DFT results

According to SevenNet-0 (machine-learned potential), RbAcTe2 (P6_3/mmc) has a lowest zone-center optical phonon frequency (negative if imaginary) of 18.00 cm^-1.
At the HSE06 level, WAu5 (Cmmm) shows a lowest zone-center optical phonon frequency (negative if imaginary) of 58.05 cm^-1.